Simulation summary

Formula  Symmetry  Theory  Enthalpy of formation [eV atom⁻¹]
IrAsS  Pca21  GGA-PBE  -0.58
molybdenum iron phosphide (MoFeP)  P-62m, hexagonal  GGA-PBE  -0.58